DFT results

compound & system & functional & remark & result \\
\hline
bare (100) face of TiN & reaction [C5H4N]* + Ru(EtCp)2 → EtCp* + [C5H4N]Ru(EtCp)* (Ru(EtCp)2 = bis(ethylcyclopentadienyl)ruthenium) at a full inhibitor layer of pyridine (bound by pyridine → C5H4N* + ½ H2; 4.5 per nm²), less one molecule per cell,, 1.78 nm² cell, gas at 10 Pa & transition-state theory on r2SCAN+rVV10 & not checked against measurements; a structure isn't fully relaxed; from a constrained structure, not a true saddle; its electronic state is in doubt; with estimated vibrations & Arrhenius E$_a$ of the reaction from the adsorbed state at 250 °C 5.95 eV; log10 of the forward prefactor in s⁻¹ at 250 °C, with the adsorbed state as the initial state 13.5; lg(k/s⁻¹) for the reaction starting from the adsorbed state, 250 °C -43.8 \\
a-TiO$_2$ slab with 4.1 surface OH per nm² & reaction O-H* + RuO4 → O-RuO3(OH)*, 1.46 nm² cell, gas at 10 Pa & transition-state theory on HSE06-D3(BJ)//r2SCAN+rVV10 & r2SCAN+rVV10 missed its lab check on sticking probabilities; one patch of a glass that a learned potential made & Arrhenius E$_a$ of the reaction from the adsorbed state at 250 °C 1.40 eV; lg(k/s⁻¹) for the reaction starting from the adsorbed state, 250 °C -2.0; log10 of the site-normalized forward reaction rate in s⁻¹ at 250 °C, treating the reaction as irreversible -9.2 \\
clean Ru(0001) & reaction HfCp2Cl2 → C10H9Cl2Hf* + H* (by C-H scission; HfCp2Cl2 = dichlorobis(cyclopentadienyl)hafnium) at a full inhibitor layer of bis(dimethylamino)dimethylsilane (bound by SiMe2(NMe2)2 → SiC6H17N2* + ½ H2; 1.9 per nm²), 1.57 nm² cell, gas at 10 Pa & transition-state theory on rev-vdW-DF2//r2SCAN+rVV10 & not checked against measurements; an unconfirmed saddle; the inhibitors move aside, over an unknown barrier; with estimated vibrations & Arrhenius E$_a$ of the reaction from the adsorbed state at 250 °C 1.46 eV; lg(k/s⁻¹) for the reaction starting from the adsorbed state, 250 °C -1.9; log10 of the backward rate constant (s⁻¹) at 250 °C 5.1; log10 of the reactive uptake coefficient at 250 °C -15.1 \\
clean W(110) & reaction Hf(OiPr)4 → Hf(OiPr)3* + OiPr* (Hf(OiPr)4 = tetraisopropoxohafnium) at a full inhibitor layer of bis(dimethylamino)dimethylsilane (bound by SiMe2(NMe2)2 → SiC4H12N* + C2H6N*; 1.3 per nm²), less one molecule per cell,, 1.48 nm² cell, gas at 10 Pa & transition-state theory on rev-vdW-DF2//r2SCAN+rVV10 & not checked against measurements; with estimated vibrations & Arrhenius E$_a$ of the reaction from the adsorbed state at 250 °C 0.44 eV; lg(k/s⁻¹) for the reaction starting from the adsorbed state, 250 °C 8.9; log10 of the backward rate constant (s⁻¹) at 250 °C 11.8; log10 of the site-normalized forward reaction rate in s⁻¹ at 250 °C, treating the reaction as irreversible 4.1 \\
hydroxylated monoclinic ZrO2(-111), with 4.5 bridging OH per nm² & reaction Ru(tmm)(CO)3 → Ru(tmm)(CO)2* + CO (Ru(tmm)(CO)3 = tricarbonyl(trimethylenemethane)ruthenium) at a full inhibitor layer of 3-hexyne (bound by hexyne + H* → C6H11*; 3.0 per nm²), 1.33 nm² cell, gas at 10 Pa & transition-state theory on optB88-vdW//r2SCAN+rVV10 & not checked against measurements; from a constrained structure, not a true saddle; with estimated vibrations & Arrhenius E$_a$ of the reaction from the adsorbed state at 250 °C 4.27 eV; lg(k/s⁻¹) for the reaction starting from the adsorbed state, 250 °C -28.2; log10 of the reactive uptake coefficient at 250 °C -40.9 \\
amorphous SiO2 with 4.1 OH per nm² & reaction AsH3 → AsH2* + H* (with the H going to the surface's O, opening one of the surface's Si-O bonds), 1.45 nm² cell, gas at 10 Pa & transition-state theory on ωB97M-V//r2SCAN+rVV10 & r2SCAN+rVV10 missed its lab check on sticking probabilities; one patch of a glass that a learned potential made; the slab has a lower form & Arrhenius E$_a$ of the reaction from the adsorbed state at 250 °C 2.33 eV; lg(k/s⁻¹) for the reaction starting from the adsorbed state, 250 °C -10.4; log10 of the backward rate constant (s⁻¹) at 250 °C 1.1; log10 of the site-normalized forward reaction rate in s⁻¹ at 250 °C, treating the reaction as irreversible -17.7 \\
bare Cu(111) & reaction Ru(tmm)(CO)3 → Ru(tmm)(CO)2* + CO* (Ru(tmm)(CO)3 = tricarbonyl(trimethylenemethane)ruthenium) at a full inhibitor layer of iodoethane (bound by EtI → C2H5* + I*; 2.7 per nm²), 1.48 nm² cell, gas at 10 Pa & transition-state theory on r2SCAN+rVV10 & not checked against measurements; from a constrained structure, not a true saddle; with estimated vibrations & Arrhenius E$_a$ of the reaction from the adsorbed state at 250 °C 1.22 eV; log10 of the forward prefactor in s⁻¹ at 250 °C, with the adsorbed state as the initial state 13.0; lg(k/s⁻¹) for the reaction starting from the adsorbed state, 250 °C 1.3; log10 of the backward rate constant (s⁻¹) at 250 °C 4.7; log10 of the site-normalized forward reaction rate in s⁻¹ at 250 °C, treating the reaction as irreversible -8.7 \\
a-Si$_3$N$_4$ surface bearing 4.3 NH$_2$ groups and 4.3 NH groups per nm² & reaction Mo(C6H6)2 → Mo(C6H6)* + C6H6 at a full inhibitor layer of acetic acid (bound by AcOH + NH2* → C2H3O2* + NH3; 4.3 per nm²), 1.16 nm² cell, gas at 10 Pa & transition-state theory on optB88-vdW//r2SCAN+rVV10 & not checked against measurements; from a constrained structure, not a true saddle; its edge-sharing tetrahedra may be unusually reactive; one patch of a glass that a learned potential made; the slab has a lower form; the true top may be higher; with estimated vibrations & Arrhenius E$_a$ of the reaction from the adsorbed state at 250 °C 1.29 eV; lg(k/s⁻¹) for the reaction starting from the adsorbed state, 250 °C -0.2 \\
a-Al$_2$O$_3$ slab with 7.2 surface OH per nm² & reaction O-H* + Hf(NMe2)4 → O-Hf(NMe2)3* + HNMe2 (Hf(NMe2)4 = tetrakis(dimethylamido)hafnium) at a full inhibitor layer of (dimethylamino)trimethylsilane (bound by SiMe3(NMe2) + H* → SiC3H9* + C2H7N; 2.7 per nm²), 1.11 nm² cell, gas at 10 Pa & transition-state theory on HSE06-D3(BJ)//r2SCAN+rVV10 & not checked against measurements; one patch of a glass that a learned potential made; the slab has a lower form; with estimated vibrations & Arrhenius E$_a$ of the reaction from the adsorbed state at 250 °C 2.12 eV; lg(k/s⁻¹) for the reaction starting from the adsorbed state, 250 °C -10.5; log10 of the backward rate constant (s⁻¹) at 250 °C 8.3; log10 of the reactive uptake coefficient at 250 °C -22.5 \\
amorphous HfO2 with 6.7 OH per nm² & reaction O-H* + EtI → O-C2H5* + HI (EtI = iodoethane), 1.19 nm² cell, gas at 10 Pa & transition-state theory on r2SCAN+rVV10 & this method missed its lab check on sticking probabilities; one patch of a glass that a learned potential made; the saddle may be that of another motion & Arrhenius E$_a$ of the reaction from the adsorbed state at 250 °C 1.05 eV; log10 of the forward prefactor in s⁻¹ at 250 °C, with the adsorbed state as the initial state 12.0; lg(k/s⁻¹) for the reaction starting from the adsorbed state, 250 °C 1.9; log10 of the backward rate constant (s⁻¹) at 250 °C 7.6; log10 of the reactive uptake coefficient at 250 °C -7.4 \\
clean Co(0001) & reaction CoCp2 → C10H9Co* + H* (by C-H scission; CoCp2 = bis(cyclopentadienyl)cobalt) at a full inhibitor layer of aniline (bound by aniline → C6H6N* + ½ H2; 2.0 per nm²), 1.47 nm² cell, gas at 10 Pa & transition-state theory on optB88-vdW//r2SCAN+rVV10 & not checked against measurements; an unconfirmed saddle; its electronic state is in doubt; the inhibitors move aside, over an unknown barrier; with estimated vibrations & Arrhenius E$_a$ of the reaction from the adsorbed state at 250 °C 0.93 eV; lg(k/s⁻¹) for the reaction starting from the adsorbed state, 250 °C 2.2; log10 of the backward rate constant (s⁻¹) at 250 °C -0.3 \\
a-Ta$_2$O$_5$ slab with 4.7 surface OH per nm² & reaction O-H* + MoCl5 → O-MoCl4* + HCl at a full inhibitor layer of acetylacetone (enol) (bound by Hacac + OH* → C5H7O2* + H2O; 3.1 per nm²), less one molecule per cell,, 1.27 nm² cell, gas at 10 Pa & transition-state theory on r2SCAN+rVV10 & not checked against measurements; one patch of a glass that a learned potential made; the slab has a lower form; with estimated vibrations & Arrhenius E$_a$ of the reaction from the adsorbed state at 400 °C 0.67 eV; log10 of the forward prefactor in s⁻¹ at 400 °C, with the adsorbed state as the initial state 13.2; lg(k/s⁻¹) for the reaction starting from the adsorbed state, 400 °C 8.2; log10 of the backward rate constant (s⁻¹) at 400 °C 6.6; log10 of the reactive uptake coefficient at 400 °C 0.0 \\